First-principles data

Formula; Space group; Theory; Result
Na3Sb(BO3)(PO4); No. 11; r2SCAN; cell volume per atom 13.2 Å³/atom
ScPuI6 (scandium plutonium iodide); No. 12; r2SCAN+rVV10; hole eff. mass (14° from c) 36 mₑ
Hf2Pd2GaSb (hafnium palladium gallium antimonide); No. 122; r2SCAN; "valence-band hole effective mass within the ab plane 0.69 mₑ; hole effective mass along the c axis 0.71 mₑ"
Hf-Zr-Cr compound HfZrCr4; No. 22; r2SCAN; "d ln M/d ln V 3.02; incompressibility K 69.2 GPa"
C8H6CrO3; No. 14; r2SCAN+rVV10; "first-neighbor distance r(H–C) 1.08 Å; first-neighbor distance r(C–O) 1.16 Å; first-neighbor distance r(Cr–H) 1.58 Å"
CaY2S4; Pnma; r2SCAN shifted to the HSE06 gap; "RI at 589 nm (along a) 2.45; index of refraction for b-polarized light (589 nm) 2.50; refractive index along the c axis at 589 nm 2.50"
Sr-Ag-Au compound Sr6Ag5Au; No. 65; r2SCAN; "first-neighbor distance r(Sr–Ag) 3.32 Å; first-neighbor distance r(Sr–Au) 3.32 Å"
Pd-Pt-Au compound Pd3PtAu2; No. 65; r2SCAN; "G-modulus 43.9 GPa; tensile modulus 122 GPa; Poisson ratio 0.39; density ρ 15.9 g cm⁻³; incompressibility K 186 GPa; universal anisotropic index 2.3"
LaNiNb2N4 (lanthanum nickel niobium nitride); No. 63; r2SCAN; "real relative permittivity (n² − k²) at 633 nm 10; optical dielectric constant (imaginary part, 633 nm) 19"
K3DySi2O7; P63/mcm; r2SCAN; B_0 97 GPa
Ba3TeS2; No. 164; r2SCAN+rVV10; calculated VBM–CBM gap 1.82 eV
Ca3Fe4Mo6O24; P-1; r2SCAN+U; "electron DOS mass m_de 7.0 mₑ; effective density of states in the conduction band at 300 K 4.6e+20 cm⁻³; separation between the lowest conduction band and the next one of the same spin 0.02 eV; exchange splitting between the conduction band minima of the two spin channels 0.01 eV; effective mass of holes 5.2 mₑ; m*_DOS,h 2.9 mₑ"